Q: What does B3LYP-D4/C-PCM with no outer waters give for [Ag(C2H8N2)(OH)] dissolved in water (distorted T-shaped, singlet, ligand bound by 2 amine N; ligand, in any protonation state: ethylenediamine)?
A: The O–H bond length of the H with the most positive partial charge is 0.968 Å, the zero-point vibrational energy is 327.0 kJ/mol and the coordination number of silver is 3.

Task: estimate the B3LYP-D4/C-PCM with no outer waters result for aqueous-phase [TiO(C2H6O2)(H2O)3]2+ (distorted octahedral, singlet, ligand bound by 2 alcohol OH, protonated at coordinated alcohol O ×2; ligand, in any protonation state: ethylene glycol).
Answer: O–H bond length of the H with the most positive partial charge 0.972 Å, zero-point vibrational energy 431.2 kJ/mol and coordination number of titanium 6

Task: estimate the B3LYP-D4/C-PCM with no outer waters result for [Cr(C2O4)(OH)(H2O)3] dissolved in water (octahedral, quartet, ligand bound by 2 carboxyl O; ligand, in any protonation state: oxalate).
Answer: O–H bond length of the H with the most positive partial charge 0.972 Å, zero-point vibrational energy 300.7 kJ/mol and coordination number of chromium 6

Q: What does B3LYP-D4/C-PCM with no outer waters give for the aqueous [Cu(NH3)3(H2O)3]³⁺ ion (singlet octahedral complex)?
A: The O–H bond length of the H with the most positive partial charge is 0.976 Å, the zero-point vibrational energy is 506.4 kJ/mol and the coordination number of copper is 6.